Computed values

Compound  Symmetry  Method  Remark  Result  measured
Al3AuRh2Zr3  P-62m, no. 189  rMS-RPBEl  -  enthalpy of formation -0.84 eV per atom  -
V2NbZrGe2  P4mm, no. 99  DFT (PBEsol)  without LO-TO splitting  highest phonon wavenumber at q = 0 (without LO–TO splitting) 322 1/cm  -
BaSe  R3m, no. 160  PBEsol+D3(BJ)  -  computed band gap 1.92 eV  BaSe (Fm-3m): band gap = 3.7 eV
Zn4HgCdSe2Te4  C2, no. 5  DFT (LDA)  doubtful: it includes the strain energy of another functional's geometry  mixing energy relative to HgZn2SeTe2 and CdZn2SeTe2 in the Imm2 structure 0.149 meV/atom  -